| compound | symmetry | system | method | electronic density of states near the Fermi level (within about 0.4 eV) [states/eV per atom] |
|---|---|---|---|---|
| Pt4Pd2Mg2B | No. 139 | - | LDA | 0.535 |
| Zr6NO | P-31c | F substituting for O, 1 in 4 | PBEsol | 0.707 |